Computed values

According to HLE17, ScBaP<sub>2</sub>O<sub>8</sub> [P-3m1, #164] has an average DOS within approximately ±0.4 eV of the Fermi level of 0.773 states/eV per atom.
At the r²SCAN level, a neutral Sb vacancy defect (Vac<sub>Sb</sub>) (site 3 of 4) in ordered In<sub>0.8</sub>Al<sub>0.2</sub>P<sub>0.2</sub>Sb<sub>0.8</sub> [R3m, #160] (30-atom host supercell, chemical potentials taken from the elemental phases) shows a ΔE<sub>f</sub> of 2.33 eV.
According to r²SCAN, AuLaSi [Cmcm, #63] has an incompressibility of 95 GPa.
According to r2SCAN+rVV10, a (100)-oriented ordered In<sub>0.5</sub>Al<sub>0.5</sub>P<sub>0.5</sub>As<sub>0.5</sub> surface [Pmn2<sub>1</sub>, #31] (8.2 Å thick) has an ionization potential of 5.66 eV.
At the r2SCAN+rVV10 level, the (11-20) surface of CoNiAl6 [R3m] (5.5 Å film) shows an average DOS within approximately ±0.2 eV of the Fermi level of 0.528 states/eV per atom, a spin polarization near the Fermi level of -30.72 % and a largest local spin magnetic moment μ<sub>spin</sub> of 1.956 Bohr magnetons.
At the revTPSS level, a neutral Te vacancy defect (Vac<sub>Te</sub>) (site 3 of 7) in HgCd<sub>6</sub>Te<sub>7</sub> [R3m, #160] (42 atoms per supercell) shows a calculated widest band gap in the vicinity of the Fermi level of 0.553 eV and a calculated E<sub>LUMO</sub> − E<sub>HOMO</sub> of 0.553 eV.
According to GGA-PBEsol, a (110)-oriented ZrY<sub>2</sub>As<sub>3</sub> surface [I4/mmm, #139] (8.4 Å thick) has a surface energy of 0.73 J m⁻².
According to GGA-PBEsol, a (010)-oriented NiHf<sub>2</sub>Si<sub>2</sub> surface [C2/m, #12] (3.8 Å thick) has an average DOS within approximately ±0.2 eV of the Fermi level of 0.803 states/eV per atom.
At the HSE level, a S dopant on an As site (S<sub>As</sub>) in Al<sub>3</sub>In<sub>3</sub>P<sub>2</sub>As<sub>4</sub> [C222, #21] (with 6.25% sulfur) shows a calculated widest band gap in the vicinity of the Fermi level of 1.764 eV and a calculated E<sub>LUMO</sub> − E<sub>HOMO</sub> of 0.000 eV.
According to MACE-MPA-0 (machine-learned potential), a Cu dopant on a Ge site (Cu<sub>Ge</sub>) (site 2 of 2) in α-germanium(IV) nitride (1/12 substitution) has a substitution energy E<sub>sub</sub> of 4.17 eV.
According to r²SCAN, a neutral O interstitial in Ba3Zr2O6 [I4/mmm] (33-atom cell, from the pure elements) (remark: doubtful: two programs disagree under PBEsol) has a ΔE<sub>f</sub> of -4.11 eV.
According to GGA-PBEsol, ordered CsLiSe<sub>0.75</sub>S<sub>0.25</sub> [Cm, #8] (remark: doubtful: it relaxed to a cell whose proportions differ from the given one's by over 8%) has an atomic volume of 36.5 Å^3/atom.